Simulation summary

Q: What does HSE06 give for the (010) surface of Al4GaP3As2 (Cm) (7.8 Å film)?
A: The calculated band-gap energy is 2.0 eV.

Q: What does MS0 give for a neutral V_Ag center (next to 2 Ag and 10 Au) in Au13Ag3 (Amm2) (32-atom cell, Au-rich) (remark: doubtful: it includes the strain energy of another functional's geometry)?
A: The E_f is 0.7 eV.